Calculated properties

tetragonal W2Ta3 (#139)
functional: DFT (r2SCAN)
DOS within ~0.2 eV of EF: 0.851 states/eV per atom

tetragonal ordered Mg0.25Cd0.5Hg0.25Te (#121)
functional: hybrid DFT (HSE06)
computed minimum direct energy gap: 1.529 eV

tetragonal Pd4Nb (#87)
functional: DFT-PBEsol
lowest zone-centre optic mode frequency (negative when imaginary): 137.5 cm⁻¹

In2Al4N3As3 (P3m1)
functional: DFT-PBEsol
DOS within ~0.4 eV of EF: 0.076 states/eV per atom
Voigt–Reuss–Hill shear modulus: 37.06 GPa
modulus of elasticity (Hill average): 98.42 GPa
elastic stiffness coefficient c11: 142.8 GPa
elastic stiffness coefficient c12: 69.87 GPa
elastic stiffness coefficient c13: 62.42 GPa